- GaAlSb2 [P3m1], (11-20) surface plane, t_film = 11.0 Å: PBE0@PBE ionization potential 5.5 eV
- 2H-SiC [P6_3mc], (10-10) surface plane, H-capped slab of thickness 13.3 Å: r²SCAN+D4 ionization potential 5.1 eV
- In3GaN4 [Cm], (010) surface plane, t_film = 7.0 Å: DFT-PBE ionization potential 5.4 eV
- GeSb2Se2Te2 [R3m], ultrathin sheet, 1 monolayer: LDA+SOC (remark: doubtful) ionization potential 4.8 eV